Relaxed structures from a DFT study of these cases:
- a C dangling bond (backed by three C) with added H near the interface of SiO2 on diamond(111)
- a C dangling bond (backed by three C) near the interface of SiO2 on diamond(111)

They can include metastable forms and reference structures, such as a clean host or a free molecule. Learned potentials proposed many of the starting structures, and made any amorphous part.

A periodic cell (C200H3O66Si24, charge -1), relaxed in HSE06:
293
Lattice="10.0686 0 0 1.2586 10.8996 0 0.5318 0.5294 20.6019" pbc="T T T"
C 0.139 0.126 0.708
C 2.673 0.12 0.724
C 5.16 0.104 0.675
C 7.684 0.119 0.699
C 1.391 2.315 0.73
C 3.91 2.311 0.698
C 6.425 2.303 0.701
C 8.962 2.305 0.748
C 2.638 4.504 0.746
C 5.164 4.501 0.709
C 7.695 4.479 0.713
C 1.376 6.658 0.704
C 3.896 6.695 0.739
C 6.421 6.685 0.724
C 2.668 8.848 0.698
C 5.166 8.842 0.734
C 7.665 8.828 0.718
C 10.197 8.836 0.696
C 10.201 4.483 0.776
C 8.929 6.642 0.756
C 2.656 1.577 1.229
C 5.165 1.57 1.186
C 7.687 1.572 1.228
C 10.209 1.577 1.236
C 3.91 3.767 1.227
C 6.423 3.761 1.216
C 7.672 5.934 1.232
C 2.641 5.953 1.231
C 5.162 5.95 1.249
C 1.396 8.119 1.202
C 3.935 8.145 1.229
C 6.391 8.136 1.229
C 8.932 8.112 1.232
C 2.658 10.298 1.239
C 5.173 10.262 1.212
C 7.68 10.291 1.226
C 10.202 10.293 1.202
C 1.385 3.765 1.268
C 8.95 3.76 1.263
C 10.197 5.928 1.263
C 5.166 1.576 2.748
C 2.655 1.581 2.769
C 7.683 1.574 2.764
C 10.207 1.576 2.772
C 1.393 3.758 2.79
C 3.91 3.761 2.768
C 6.423 3.759 2.762
C 8.939 3.757 2.786
C 2.642 5.946 2.773
C 5.164 5.943 2.777
C 7.678 5.934 2.773
C 10.202 5.941 2.787
C 1.393 8.118 2.757
C 3.899 8.122 2.772
C 6.431 8.116 2.773
C 8.941 8.117 2.77
C 2.654 10.298 2.77
C 5.173 10.309 2.764
C 7.682 10.297 2.763
C 10.201 10.293 2.753
C 8.943 0.848 3.273
C 1.395 0.852 3.282
C 3.912 0.854 3.28
C 6.424 0.85 3.271
C 2.653 3.033 3.288
C 5.166 3.03 3.272
C 7.68 3.029 3.282
C 10.201 3.029 3.293
C 1.391 5.215 3.295
C 3.905 5.215 3.281
C 6.421 5.211 3.283
C 8.939 5.212 3.291
C 2.647 7.396 3.286
C 5.164 7.397 3.283
C 7.682 7.39 3.287
C 10.202 7.395 3.282
C 1.392 9.571 3.271
C 3.912 9.575 3.28
C 6.425 9.572 3.279
C 8.943 9.571 3.274
C 8.942 0.848 4.812
C 1.393 0.852 4.817
C 3.911 0.858 4.819
C 6.424 0.852 4.812
C 2.652 3.033 4.825
C 5.166 3.03 4.816
C 7.68 3.029 4.817
C 10.201 3.029 4.824
C 1.393 5.214 4.826
C 3.906 5.213 4.818
C 6.423 5.211 4.818
C 8.941 5.212 4.821
C 2.646 7.393 4.82
C 5.166 7.393 4.817
C 7.687 7.39 4.819
C 10.204 7.394 4.82
C 1.391 9.571 4.811
C 3.91 9.575 4.816
C 6.427 9.574 4.814
C 8.944 9.572 4.814
C 1.392 2.304 5.333
C 3.908 2.307 5.338
C 6.423 2.303 5.329
C 8.94 2.3 5.329
C 2.651 4.487 5.337
C 5.164 4.484 5.328
C 7.681 4.485 5.327
C 10.201 4.485 5.331
C 1.393 6.668 5.337
C 3.907 6.665 5.33
C 6.425 6.667 5.328
C 8.944 6.665 5.331
C 2.649 8.847 5.326
C 5.169 8.847 5.326
C 7.686 8.848 5.326
C 10.204 8.846 5.328
C 3.91 11.029 5.33
C 6.427 11.027 5.328
C 8.941 11.024 5.326
C 11.459 11.024 5.324
C 1.391 2.304 6.87
C 3.906 2.308 6.879
C 6.423 2.302 6.868
C 8.939 2.3 6.865
C 2.651 4.488 6.875
C 5.165 4.484 6.866
C 7.683 4.485 6.858
C 10.202 4.486 6.861
C 1.394 6.666 6.872
C 3.909 6.664 6.866
C 6.428 6.667 6.862
C 8.946 6.664 6.863
C 2.65 8.847 6.86
C 5.17 8.848 6.858
C 7.688 8.848 6.86
C 10.206 8.845 6.867
C 3.908 11.028 6.866
C 6.426 11.027 6.864
C 8.941 11.024 6.867
C 11.459 11.024 6.86
C 2.644 1.58 7.391
C 5.164 1.579 7.385
C 7.68 1.573 7.386
C 10.2 1.575 7.378
C 1.392 3.76 7.375
C 3.906 3.762 7.395
C 6.424 3.759 7.37
C 8.941 3.756 7.364
C 2.65 5.941 7.392
C 5.171 5.936 7.376
C 7.682 5.94 7.372
C 10.206 5.939 7.376
C 1.398 8.117 7.388
C 3.908 8.119 7.364
C 6.434 8.126 7.372
C 8.946 8.118 7.369
C 2.647 10.301 7.372
C 5.17 10.301 7.371
C 7.682 10.301 7.382
C 10.202 10.297 7.377
C 2.64 1.58 8.941
C 5.159 1.58 8.926
C 7.68 1.575 8.936
C 10.196 1.577 8.918
C 1.388 3.76 8.905
C 3.905 3.763 8.947
C 6.427 3.759 8.898
C 8.941 3.764 8.886
C 2.65 5.942 8.944
C 5.178 5.941 8.913
C 7.692 5.935 8.907
C 10.199 5.934 8.909
C 1.401 8.114 8.941
C 3.914 8.13 8.886
C 6.439 8.126 8.911
C 8.948 8.114 8.896
C 2.655 10.294 8.904
C 5.159 10.297 8.9
C 7.682 10.3 8.928
C 10.201 10.295 8.914
C 1.386 0.843 9.445
C 3.89 0.848 9.429
C 8.936 0.849 9.437
C 5.163 3.033 9.434
C 7.697 3.035 9.411
C 10.186 3.034 9.406
C 1.38 5.215 9.443
C 3.914 5.22 9.449
C 6.44 5.214 9.431
C 8.944 5.208 9.39
C 5.185 7.412 9.381
C 7.692 7.382 9.426
C 10.208 7.379 9.428
C 1.4 9.564 9.431
C 3.91 9.572 9.387
C 6.416 9.576 9.441
C 8.943 9.571 9.419
C 6.417 0.853 9.457
C 2.64 3.035 9.457
C 2.67 7.403 9.453
H 8.942 5.199 10.474
H 3.91 9.565 10.47
O 3.83 0.825 10.827
O 8.92 0.842 10.837
O 5.163 3.029 10.841
O 7.748 3.055 10.806
O 10.132 3.053 10.8
O 7.714 7.337 10.837
O 10.21 7.332 10.833
O 5.233 7.477 10.754
O 1.436 9.538 10.839
O 8.945 9.571 10.823
O 1.393 0.807 10.865
O 6.398 0.854 10.876
O 2.622 3.043 10.87
O 1.325 5.221 10.859
O 3.937 5.239 10.866
O 6.489 5.208 10.854
O 2.726 7.456 10.878
O 6.369 9.578 10.863
Si 1.32 3.743 11.508
Si 6.466 3.715 11.48
Si 4.039 6.729 11.48
Si 8.968 8.109 11.481
Si 11.421 10.995 11.517
Si 6.355 11.051 11.535
O 4.475 6.819 13.006
O 6.558 3.578 13.06
O 1.074 3.671 13.079
O 9.03 8.25 13.063
O 11.325 10.92 13.108
O 6.193 11.098 13.136
O 7.179 6.802 14.079
Si 5.559 6.564 14.184
Si 5.861 3.616 14.518
Si 8.49 7.717 14.482
O 4.783 2.41 14.639
Si 0.829 3.341 14.641
O 5.178 5.062 14.645
Si 4.888 0.779 14.667
Si 11.482 11.151 14.704
O 0.729 1.752 14.896
O 9.508 3.927 15.228
O 9.751 6.957 15.187
O 6.331 0.542 15.313
O 2.107 4.03 15.343
O 5.14 7.607 15.305
O 2.536 10.158 15.294
O 8.184 8.951 15.49
O 10.096 10.853 15.488
O 4.993 10.964 15.559
O 6.988 3.607 15.658
Si 8.616 10.434 16.021
Si 8.344 4.13 16.341
Si 3.743 10.274 16.367
O 3.218 6.252 16.497
Si 2.371 4.892 16.684
Si 9.85 6.478 16.746
Si 4.416 7.32 16.705
O 8.421 5.683 16.863
O 3.955 8.82 17.05
O 10.967 5.375 17.142
O 8.429 10.607 17.616
O 8.452 3.273 17.695
O 3.08 3.849 17.694
O 5.506 6.673 17.7
O 10.262 7.754 17.674
O 3.285 11.133 17.656
Si 8.238 10.761 19.221
Si 8.284 3.496 19.272
Si 3.171 3.619 19.278
Si 5.665 6.565 19.293
Si 10.625 7.863 19.257
Si 3.227 10.881 19.255
O 5.694 0.602 19.853
O 8.224 0.647 19.892
O 0.673 0.67 19.911
O 3.236 0.675 19.927
O 6.965 2.829 19.896
O 1.891 2.895 19.922
O 4.445 2.865 19.887
O 8.284 4.989 19.896
O 5.689 5.058 19.892
O 1.858 7.135 19.88
O 6.96 7.24 19.919
O 4.395 7.259 19.948
O 8.199 9.32 19.913
O 10.712 9.348 19.872
O 3.218 9.393 19.879
O 9.559 2.845 19.963
O 3.116 5.069 19.954
O 9.435 7.094 19.973
H 10.734 5.01 20.294
